Simulation summary

formula	system	functional	remark	result
pristine (100) facet of Cu	ordered monolayer of the thiol C6H6S (R-SH → RS* + ½ H2, R = phenyl)	BEEF-vdW on rev-vdW-DF2 geometries	not checked against measurements; without the metal adatoms that real thiolates bind; a small difference, which magnifies errors	ΔE per added molecule (3.94 → 4.51 molecules/nm², ΔE < 0 favorable) -0.6 eV; ΔE per added molecule (4.51 → 5.26 molecules/nm², ΔE < 0 favorable) 0.1 eV
OH-terminated α-quartz SiO2(0001) with 9.7 geminal OH groups per nm²	ordered monolayer of the aminosilane C16H21NSi (O-H* + R-SiMe2(NMe2) → O-SiMe2R* + HNMe2, R = biphenyl-4-yl)	optB88-vdW on rev-vdW-DF2 geometries	not checked against measurements; a small difference, which magnifies errors; at one density or more, includes a rearrangement of the surface	ΔE per added molecule (1.95 → 2.44 molecules/nm², ΔE < 0 favorable) -0.6 eV; ΔE per added molecule (2.44 → 3.25 molecules/nm², ΔE < 0 favorable) 0.8 eV
amorphous HfO2 with 6.7 OH per nm²	inhibitor layer of pyrrole (bound by pyrrole + OH* → C4H4N* + H2O), 1.19 nm² cell	ωB97M-V//r2SCAN+rVV10	r2SCAN+rVV10 missed its lab check on layers' densities and losses; one patch of a glass that a learned potential made; the full layer is unfavourable at 200 °C and 100 Pa	differential reaction energy per molecule between coverages of 2.5 and 3.3 nm⁻² 0.50 eV; differential reaction energy per molecule between coverages of 3.3 and 4.2 nm⁻² 1.23 eV
pristine (110) facet of W	ordered monolayer of the carboxylic acid C13H10O2 (R-COOH → RCOO* + ½ H2, R = biphenyl-4-yl)	r2SCAN+rVV10 on rev-vdW-DF2 geometries	not checked against measurements; a small difference, which magnifies errors	ΔE per added molecule (4.04 → 4.72 molecules/nm², ΔE < 0 favorable) -3.3 eV